La_Sr in orthorhombic SrSnS3 (Pnma) was studied in a hydrogen-like model (on r2SCAN's band mass) (remark: a hydrogen-like estimate), where its defect's donor level, below the conduction-band bottom equals 0.03 eV and its defect's deepest level, from the nearer band edge equals 0.03 eV. Within r2SCAN+rVV10, against HSE06's band edges, Sb_Te in rhombohedral Te3Se3 (R3) is found to have a defect's donor level, below the conduction-band bottom of 1.04 eV, a defect's acceptor level, above the valence-band top of 0.24 eV and a defect's deepest level, from the nearer band edge of 0.24 eV.